Computed values

α-As$_{2}$Te$_{3}$ (C2/m, No. 12), Bi$_{\mathrm{Te}}$, 4i Wyckoff site, 3 As neighbours, mean distance 2.80 Å by r2SCAN+rVV10 (remark: this charge state isn't settled) → Bader charge on Bi for defect charge state q = +1 0.53 e, Bader charge on Bi for defect charge state q = -1 0.42 e
clean GaP(110) surface, neutral Bi atom on P's site, lateral cell area of 1.25 nm² by r2SCAN+rVV10 → Bader charge of Bi in the top atomic layer -0.15 e, second-layer Bi Bader charge -0.36 e, q$_{Bader}$(Bi), third atomic layer -0.41 e, Bader charge of the Bi atom in the fourth atomic layer -0.39 e, Bi Bader charge, sixth atomic layer -0.40 e
GaAlSb2 (P-4m2), Bi on Al's site, an ordered alloy by r2SCAN+rVV10 → Bader charge on Bi for defect charge state q = +2 0.18 e, Bader charge on Bi for defect charge state q = +1 0.27 e, Bader charge on Bi for defect charge state q = 0 0.35 e